reaction CNH2* → NH2* + C* on Al-terminated D023-ZrAl3(110); harmonic transition-state theory on rev-vdW-DF2 (remark: this method missed its lab check on barriers); log10 of the forward rate coefficient in s⁻¹ at 200 °C 6.7; log10 of the forward rate coefficient in s⁻¹ at 300 °C 7.8; log10 of the forward rate coefficient in s⁻¹ at 400 °C 8.6; common logarithm of the rate constant of the back reaction in s⁻¹ per site, at 300 °C and unit coverages -2.8
reaction Ni(iPr-amd)2* → Ni(iPr-amd)* + iPr-amd* on Al/Ni-terminated NiAl(110) precovered with 2.4 CH3 per nm², 1.64 nm² cell, iPr-amd: N,N'-diisopropylacetamidinate; RPBE//rev-vdW-DF2 (remark: the clean surface was searched harder than the layer; only an estimate, as no saddle converged; it binds differently on the clean surface); transition-state energy relative to that on the clean surface, both referenced to the gas phase 0.63 eV
Al<sub>3</sub>Sc (space group Pm-3m), yttrium-on-aluminum substitution (YAl); RPBE on r2SCAN geometries (remark: not checked against measurements); Y impurity formation energy, referenced to bulk Y and bulk Al 1.65 eV
gaseous La(allyl)3, name: tris(allyl)lanthanum; binary-encounter-Bethe (BEB) theory on G0W0 levels//ωB97X-D3(BJ) (remark: not checked against measurements); ⟨σ<sub>ion</sub> v⟩ for Maxwellian electrons at kT_e = 2 eV 2.4e-15 m³/s; ⟨σ<sub>ion</sub> v⟩ for Maxwellian electrons at kT_e = 3 eV 1.3e-14 m³/s; ⟨σ<sub>ion</sub> v⟩ for Maxwellian electrons at kT_e = 5 eV 6.1e-14 m³/s; ⟨σ<sub>ion</sub> v⟩ for Maxwellian electrons at kT_e = 10 eV 2.6e-13 m³/s
ScAl (space group Pm-3m), free-standing (110) nanofilm (thickness 1.19 nm), 5 atomic layers thick, [001] transport direction, T = 300 K; RPBE on rescaled r2SCAN geometries (remark: not checked against measurements); G<sub>ball</sub>/W 6.37 G₀/nm; Sharvin conductance per unit cross section G<sub>Sh</sub>/A 0.409 ×10¹⁵ S/m²; ballistic conductance per unit area relative to bulk 1.08; ratio of electrical conductivity to that of the bulk for a common constant relaxation time 0.931
adsorbed AlH<sub>2</sub>Cl → adsorbed AlH<sub>2</sub> + adsorbed Cl on θ-CuAl<sub>2</sub>(101) with Al/Cu termination; rev-vdW-DF2 (remark: this method missed its lab check); reaction barrier measured from the adsorbed reactant 0.22 eV; E<sub>a</sub>,app (from the gas-phase reactant) -1.29 eV
antipolar orthorhombic (Pbca) Hf0.5Zr0.5O2 with Ti on 12.5% of the cation sites, clamped to the polar phase's (001) plane at +2% biaxial strain, in its own lowest orientation, one quasi-random Hf14Zr14Ti4O64 cell; r2SCAN+rVV10; mean Bader charge on Ti atoms 2.35 e; mean Bader charge on Hf atoms 2.73 e; mean Bader charge on Zr atoms 2.69 e; mean Bader charge on O atoms -1.33 e
V_O–N complex near the a-HfO<sub>2</sub>/1L-MoS<sub>2</sub> interface, 1.1 Å into the a-HfO<sub>2</sub> from interface 1; HSE06+D3(BJ) (remark: one site in one model; the defect moves or rebonds away from this site; a lower structure may be missing; not checked against measurements); ΔE<sub>rxn</sub> for passivation against N<sub>2</sub> molecules at a mid-gap E<sub>F</sub> of monolayer MoS<sub>2</sub> (negative exothermic) 2.57 eV; passivation reaction energy (negative if exothermic) from NH3, releasing 3/2 H2 (Fermi level at mid-gap of monolayer MoS2) 3.69 eV
In-Ga-Zn oxide (amorphous, 2:1:3 metal atomic ratio), O atom (neighbours Ga at 1.86 Å (which has 4 O), Zn at 2.02 Å (4 O), Zn at 2.04 Å (4 O), In at 2.20 Å (5 O)), pristine, quenched model 2, 1 eV broadening, energies calibrated against the measured ZnO peak; LAK with a full core hole on r2SCAN geometries (remark: such values missed their lab check; a learned potential made the glass); X-ray absorption onset E<sub>onset</sub> at the O K edge (0.25 Mb criterion) 532.59 eV; centroid energy of the O K-edge absorption spectrum between 528 and 548 eV 538.37 eV; E<sub>peak</sub> (O K-edge XAS, peak 1 of 3) 534.9 eV; energy of the 2nd of 3 maxima in the oxygen K-edge X-ray absorption spectrum 537.7 eV; photon energy at the 3rd of 3 O K-edge absorption maxima 546.3 eV
interstitial O near the SiO<sub>2</sub>/Si<sub>0.75</sub>Ge<sub>0.25</sub>(001) interface, with Si<sub>0.75</sub>Ge<sub>0.25</sub> strained to match Si, 1.7 Å into the Si0.75Ge0.25 from interface 1, bonded to 3 Si at charge +2, bonded to 2 Si at charge 0, Fermi level at the VBM of Si0.75Ge0.25, against O2 molecules; HSE06 (remark: one site in one model; its rebonding leaves an atom further out short of a bond; not checked against measurements); ΔE<sub>f</sub>, charge state +1 -2.95 eV
MoI<sub>4</sub> on Si-terminated Mo<sub>3</sub>Si(110) with 5.9 I atoms per nm² preadsorbed, in-plane cell area 1.35 nm²; RPBE//rev-vdW-DF2 (remark: the same calculation in rev-vdW-DF2 missed its lab check on clean surfaces); adsorption energy, with more negative values meaning stronger binding 0.27 eV
low-density a-InGaZnO<sub>4</sub> (ρ = 5.24 g/cm³), O atom (bonded to 1 In and 2 Ga; 3.66 Å from the defect) at an O vacancy holding one H (charge -1; as H on metal; the missing O was bonded to 2 In and 1 Zn; nearest metals In at 1.5 Å, In at 1.8 Å, Zn at 2.1 Å, Ga at 3.3 Å and Zn at 3.5 Å); r²SCAN (remark: not checked against measurements; a learned potential made the glass; it may ionize in a larger cell; metals trap two of the electrons, and in HSE06 such forms are almost never as stable as charge +1; without the cell's charged background, about 0.2 eV higher per unit of positive charge; with the core hole its sign may differ); ΔE<sub>B</sub>(O 1s, initial state) with respect to the pristine-film O average 0.09 eV; initial-state O 1s core-level binding energy shift relative to the same atom in the defect-free structure 0.02 eV